Calculations on the (100) facet of silicon(IV) oxide in Pna2<sub>1</sub> (10.2 Å thick film) with PBEsol yield a surface energy per unit area of 2.05 J m⁻². When SiO2 (phase not stated) is measured, the mean surface energy is 0.287 J/m². Calculations on the (311) facet of CaF2-type cobalt disilicide (8.0 Å thick film) with PBEsol yield a surface energy per unit area of 2.34 J m⁻². Calculations on the (010) surface of SrTaNO2 in Pmc21 (5.7 Å film) with PBEsol yield a surface energy per unit area of 1.25 J m⁻². Calculations on the (11-20) facet of HfTiC<sub>2</sub> in R-3m (9.6 Å thick film) with PBE yield a surface energy per unit area of 3.45 J m⁻².